First-principles data

hexacelsian (barium aluminosilicate) (P-3) by r²SCAN -> modulus of rigidity 38 GPa, Young modulus 100 GPa [observed: BaAl2Si2O8 (celsian, C2/c): Young's modulus 100 GPa (ceramic, 298 K, flexural modulus, flexure)]
As2S3 (I213) by r²SCAN+rVV10 -> modulus of rigidity 1 GPa, Young modulus 2 GPa [observed: As2S3 (amorphous): shear modulus 6.24 GPa (glass, listed for glass transition range), Young's modulus 15.9 GPa (298 K)]